Task: estimate the ωB97X-D3(BJ) result for the exchange reaction AlF3(g) + AlH(CH3)2(g) → AlHF2(g) + Al(CH3)2F(g).
Answer: reacting Al-F bond length in reactant 1 1.64 angstrom, Mayer bond order of the reacting Al-F bond in the first reactant 1.15, Al partial charge in the first reactant (Hirshfeld scheme) 0.86 e, length of the reacting Al–H bond in the second reactant 1.59 angstrom, Mayer bond order of the reacting Al-H bond in the second reactant 0.94 and q(Al) (Hirshfeld, second reactant) 0.55 e

Task: estimate the ωB97X-D3(BJ) result for the post-reaction complex for the gas-phase ligand metathesis TaF5 + Al(C2H5)3 → Ta(C2H5)F4 + Al(C2H5)2F (calculated as a singlet).
Answer: aluminum–fluorine distance for the bond that the reaction forms 1.84 angstrom and Mayer bond order (MBO) of the Al–F bond created during the reaction 0.54

Q: What does ωB97X-D3(BJ) give for the transition state of the gas-phase ligand exchange MoF6 + AlH(CH3)2 → MoHF5 + Al(CH3)2F (singlet path, step 1 of 2)?
A: The aluminum–fluorine distance for the bond that the reaction forms is 2.08 angstrom and the Mayer bond order (MBO) of the Al–F bond created during the reaction is 0.20.

Q: What does PBE0-D3(BJ) give for gaseous AlHF2?
A: The central Al to ligand F bond distance is 1.639 angstrom, the central Al to ligand H bond distance is 1.557 angstrom, the IAO charge on the central Al is 1.47 e and the net Bader charge on the Al center is 2.44 e.

Q: What does ωB97X-D3(BJ) give for the encounter complex in the gas-phase silyl-transfer reaction between AlF3 and SiHCl3 yielding Al(SiCl3)F2 and HF (calculated as a singlet)?
A: The aluminum–fluorine distance for the bond that the reaction cleaves is 1.66 angstrom, the MBO of the Al–F bond that breaks in the reaction is 1.02, the hydrogen–silicon distance for the bond that the reaction cleaves is 1.46 angstrom, the MBO of the H–Si bond that breaks in the reaction is 0.95, the aluminum–silicon distance for the bond that the reaction forms is 3.42 angstrom and the Mayer bond order (MBO) of the Al–Si bond created during the reaction is 0.00.

Q: What does B3LYP-D4/C-PCM give for the second transition state in the aqueous cleavage of the Al-F bond of [AlF(H2O)4-F]⁺ by F⁻ (3 further explicit waters, etchant at 1 mol/L, a path on which the metal first binds the new group; at this point: Al-F breaks)?
A: The distance between the central Al and the leaving F is 2.791 angstrom and the magnitude of the imaginary wavenumber is 106 cm-1.

Task: estimate the ωB97X-V result for the product complex of the gas-phase ligand exchange WOF4 + Al(CH3)3 → WO(CH3)F3 + Al(CH3)2F (singlet).
Answer: aluminum–fluorine distance for the bond that the reaction forms 1.80 angstrom and Mayer bond order (MBO) of the Al–F bond created during the reaction 0.63

Task: estimate the ωB97X-D3(BJ) result for an intermediate in the gas-phase formation of MoClF5 and AlCl2F from MoF6 and AlCl3 via ligand exchange (2S+1 = 1, both reactant-side and product-side bonds present).
Answer: aluminum–fluorine distance for the bond that the reaction forms 1.77 angstrom and Mayer bond order (MBO) of the Al–F bond created during the reaction 0.64